First-principles data

| compound | space group | system | method | remark | result |
|---|---|---|---|---|---|
| Ge(110) with a monolayer of H (one on each outermost Ge atom) | - | etch step (*Ge)(*GeH)2GeH + NF2(g) → (*Ge)(*GeH)2Ge• + NHF2(g) (NF2• taking H), A_cell = 1.36 nm² | RPBE//r2SCAN+rVV10 | not checked against measurements | initial-state adsorption energy E_ad (negative for binding) 0.07 eV; ΔE_rxn with reactants and products at infinite separation -0.25 eV; final-state energy relative to the separated reactants (products still adsorbed) -0.23 eV; energy required to desorb the volatile reaction product -0.02 eV |
| transition state for conversion of VCl4 and CH3OH into V(CH3O)Cl3 and HCl by homogeneous vapor-phase protonolysis | - | S = 1/2 pathway | ωB97X-D3(BJ) | - | magnitude of the imaginary wavenumber 912 cm^-1; Hirshfeld charge of the first reactant fragment -0.14 e; net unpaired spin population on the atoms from the first reactant 0.99 |
| reaction of HCl with the hafnium silicate model compound HfF3-OSi(OH)3 to break the Hf–O bond under aqueous conditions | - | alternative to the lowest reaction path found, bond from metal to entering group formed first, 3 extra explicit waters, c(etchant) = 1 mol/L, etchant fragments already together | PBE0-D3(BJ)/SMD//B3LYP-D4 | this method missed its lab check; the metal has fewer neighbors than in many solids, so may react far more easily than its film; the metal may hold too few waters; ωB97M-V's barriers on metals are below measured ones; forms with a further bridge, which can be much lower, were left out | Δ‡G at 25 °C (greatest increase from the reactants or any preceding local minimum) 50.2 kJ mol⁻¹ |
| Co | P63/mmc | step along [-12-10] (that of faces tilted towards (0001)) on the (10-11) surface, unreconstructed, terrace ending in a close pair of planes, one layer high, from the vicinal (20-23) surface with terraces 10.0 Å wide, lowest-energy edge termination in PBEsol, whose least coordinated atom is Co with 7 neighbours | LDA on rescaled PBEsol geometries | the same calculation in r2SCAN+rVV10 missed its lab check; depends on the convention for the terraces' area, here their perpendicular projection | step formation energy E_step per unit cell along the step 287 meV; step line energy 118.3 meV/Å |
| Bi-doped AlN (P63mc, 2.78% of N sites substituted, 1.3×10²¹ cm⁻³) | - | regularly spaced neutral dopants, constrained to the pristine r2SCAN cell, no SO coupling | LAK on r2SCAN geometries | not checked against measurements | no. of free carriers per dopant (host conduction or valence band) 0.00 |
| reactant complex of the gas-phase oxidative addition Ir(MeCp) + Cl2 → Ir(MeCp)Cl2 | - | on the triplet surface | ωB97X-D3(BJ) | - | ΔS(298 K, 1 bar) relative to separated reactants -120.3 J/(mol K); Hirshfeld charge of the first reactant fragment 0.00 e; net unpaired spin population on the atoms from the first reactant 1.98 |
| pentatitanium trisilicide | P6_3/mcm, No. 193 | Mn5Si3-type phase, stretched in the [10-10] direction under uniaxial stress conditions | r2SCAN | not checked against measurements; in r2SCAN an instability sets in before the peak | engineering strain corresponding to the ideal tensile strength 25 % |
| antiparallel bilayer of GaSe-type AlTe in AbbA AccA stacking | - | bottom-up stacking notation, uppercase anions | optB86b-vdW | not checked against measurements; sensitive to the choice of valence shells | E − E(AbbA BaaB) 82.63 meV per unit cell; distance from the top atomic plane of the lower layer to the bottom atomic plane of the upper layer 4.202 angstrom |
| bare (-111) surface of monoclinic ZrO2 | - | I atom (bonded to Zr of the surface) of intact adsorbed SiH2I2, surface concentration Γ = 0.75 nm⁻² | HSE06 ΔSCF on r2SCAN+rVV10 geometries | not checked against measurements; partly dissociated, with a bond stretched by over 18%; at best metastable, as a reacted form is lower | I 3d5/2 binding energy shift relative to I bonded to Si in gas-phase SiH2I2 -2.44 eV |
| antimony-doped, titanium-deficient rutile TiO2 (4 Sb_Ti and 1 Ti vacancy per 16-formula-unit supercell) | - | lowest-energy configuration found, relaxed to zero stress, space group C2/m | HSE06 on r2SCAN+rVV10 geometries | not checked against measurements; the rutile cell can't hold a distortion that may lower it | calculated VBM–CBM gap 3.57 eV |
| α-quartz germanium dioxide | P3_121, No. 152 | Ti_i, most stable configuration on the diffusion path | HSE06 | not checked against measurements | P_min (q = +2, E_F at VBM), lowest principal value of the elastic dipole tensor P_ij (P > 0 for expansion) 0.2 eV; second-largest principal value of the elastic dipole tensor P_ij at q = +2 with the Fermi level at the valence band edge (positive sign for expansion) 5.0 eV; largest principal value of the elastic dipole tensor in charge state +2 with the Fermi level at the VBM (positive for lattice expansion) 7.4 eV |
| aqueous equilibrium [Ag(C2O4)(H2O)2]⁻ + C2O4²⁻ ⇌ [Ag(C2O4)2(H2O)]³⁻ + H2O | - | ligand, in any protonation state: oxalate | r2SCAN-D4/SMD//B3LYP-D4 with 12 explicit outer waters | the same calculation in ωB97M-V/SMD missed its lab check; the method's mean absolute error on like measurements is 2.9 log units | log K for binding at 25 °C -1.6 |
| Al7BN8 | Cm, No. 8 | Ce_B, ordered alloy | r2SCAN | - | number of unpaired electrons per defect of charge +1 0.0; number of unpaired electrons per defect of charge 0 1; number of unpaired electrons per defect of charge -2 1; Ce local moment for q = 0 (PAW sphere) 0.94 μB; Ce local moment for q = -2 (PAW sphere) 0.87 μB |
| α-Al2O3 | R-3c | Tc on Al's site, in its lowest form at each charge | HSE06 | not checked against measurements | V_rel (q = 0) 7.6 Å^3 |
| aqueous Si-Si bond oxidation by H2O2 with added HF in the SiH(OH)2-SiH3 cluster used to model silicon | - | nonconcerted oxidation, 3 additional explicit H₂O, 1 M preformed etchant complex | DLPNO-CCSD(T)/CBS//B3LYP-D4 plus ωB97M-V/SMD solvation | this method missed its lab check | Δ‡G at 25 °C (greatest increase from the reactants or any preceding local minimum) 88.8 kJ mol⁻¹; log10 of the per-bond transition state theory rate in s⁻¹ at 25 °C with 1 M preformed etchant complex -2.8 |
| amorphous phase of InGaZnO4 (3 K/ps quench) | - | O atom (bonded to 1 In, 1 Ga and 2 Zn; 3.72 Å from the defect) at interstitial H (charge -1; as H on metal; nearest metals Ga at 1.8 Å, In at 1.9 Å, Ga at 2.6 Å, In at 2.8 Å and Zn at 3.5 Å) | r2SCAN | such values missed their lab check; a learned potential made the glass; usually not the lowest form at this charge; includes a lasting rearrangement of the glass | nuclear quadrupole coupling constant C_Q of ¹⁷O 2.63 MHz; quadrupolar asymmetry 0.68 |